formula	space group	system	functional	OH adsorption energy (BEEF-vdW) [eV]	OOH adsorption energy (BEEF-vdW) [eV]	ΔΔE_ads(OH − OOH) calculated with BEEF-vdW [eV]
RhBi3	Pnma	(001) surface, slab: large	BEEF-vdW, on RPBE's structures	0.28	3.36	-3.08